Simulation summary

GGA-PBE predicts that the lithium lanthanum vanadium oxide LiLaVO4 in P4/nmm, tetragonal (ferromagnetic (100) sheets with alternating magnetization) (remark: doubtful) has a density of states within about 0.4 eV of the Fermi level of 0.412 states/eV per atom. GGA-PBEsol predicts that the In-Cu-Ni-Sn compound InCuNiSn in Pmm2, orthorhombic (constrained to the AgCuNiSn lattice) has a density of states within about 0.2 eV of the Fermi level of 0.297 states/eV per atom. BLYP predicts that L1₁-ordered PtCu (+1% (0001) biaxial strain) has a volume of 15.1 Å³ per atom. MACE-MPA-0 (machine-learned potential) gives Zr4S5Se3 in Cm, monoclinic (remark: without LO-TO splitting) a highest zone-center phonon frequency of 298 cm⁻¹.